First-principles data

With detailed balance with unit sticking on rev-vdW-DF2, we obtain for Al(N(CH3)2)3 adsorbed on Al-terminated D023-ZrAl3(110) (remark: this method missed its lab check on binding energies) a log10 of the thermal desorption rate constant k$_{des}$ in s⁻¹ at 200 °C of -10.4, a log10 of the thermal desorption rate constant k$_{des}$ in s⁻¹ at 300 °C of -5.2 and a log10 of the thermal desorption rate constant k$_{des}$ in s⁻¹ at 400 °C of -1.5.

Calculations on the gas-phase abstraction Ti(N(CH3)2)2Cl2 + CH3 → Ti(CH3NCH2)(N(CH3)2)Cl2 + CH4 with ωB97X-D3(BJ) yield a Δ‡S at 298 K and 1 bar (doublet PES, referenced to separated reactants) of -141.1 J/(mol K) and a change in zero-point energy on going from the free reactants to the doublet transition state of -2.1 kJ/mol.

Calculations on a surface Ga atom (bonded to 3 N, and to O of the adsorbate; 0.1 Å below the adsorbate-free surface's top heavy atom) beside intact adsorbed hexafluoroacetylacetone (enol) on bare GaN(10-10) (coverage 1.01 per nm²) with r2SCAN ΔSCF on r2SCAN+rVV10 geometries (remark: its lab check passed, but had no case like this; at best metastable, as a reacted form is lower) yield a ΔBE(Ga 2p3/2) vs. the substrate peak of 0.45 eV, an initial-state Ga 2p3/2 chemical shift referenced to the substrate signal of 0.19 eV and a relaxation contribution to the Ga 2p3/2 chemical shift with respect to the substrate peak of 0.26 eV.

Calculations on As on Si's site next to Cl on C's site in 4H-SiC (space group P63mc) (on the hexagonal site of C and the hexagonal site of Si, net spin 1 μB at charge +1 and 0 μB at charge 0) with HISS (remark: depends on the cell's size; such values missed their lab check) yield a vertical PL energy, conduction band electron captured by the defect at q = +1 of 0.31 eV, a vertical photoionization energy for electron emission from charge state 0 of 1.32 eV, an E$_{em}$^vert (h⁺ capture, initial q = 0) of 2.36 eV and a Franck-Condon photoionization energy for hole release from charge +1 of 3.38 eV.